With a mean-field microkinetic model on RPBE//rev-vdW-DF2 (worse than guessing on published processes), we obtain for thermal atomic layer deposition of Ru on Ru(0001) using RuCp2 and H2O (doses: 10 Pa for 2 s then 100 Pa for 10 s, with 5 s purges) (remark: this model missed its lab check; the model has no sink for the precursor's carbon, so any that stays limits growth; no growth of Ru; that may be false, as this functional puts deposition too far uphill) a net Ru growth per cycle (100 °C) of 0.00 atoms/nm², a net Ru growth per cycle (200 °C) of 0.00 atoms/nm², a net Ru growth per cycle (300 °C) of 0.00 atoms/nm² and a net Ru growth per cycle (400 °C) of 0.00 atoms/nm².